First-principles data

At the r²SCAN+U level, Pb3Mn5V2O16 (P-3m1) shows a n(Pb 6s) per atom summed over filled states of 1.9, a barycentre of the filled part of the Pb 6s band referenced to the valence band edge E_v of -6.59 eV, a n(Pb 6p) per atom summed over filled states of 0.8, a barycentre of the filled part of the Pb 6p band referenced to the valence band edge E_v of -4.42 eV, a n(Mn 3d) per atom summed over filled states of 4.9 and a barycentre of the filled part of the Mn 3d band referenced to the valence band edge E_v of -4.09 eV.
At the r²SCAN level, AlFe2Zr6 (Immm, #71) shows a n(Zr 4d) per atom summed over filled states of 3.1, a zirconium 4d band centre (filled states only, Fermi level at zero) of -1.65 eV, a n(Fe 3d) per atom summed over filled states of 6.8, an iron 3d band centre (filled states only, Fermi level at zero) of -2.23 eV, a n(Al 3p) per atom summed over filled states of 2.5 and an aluminum 3p band centre (filled states only, Fermi level at zero) of -2.20 eV.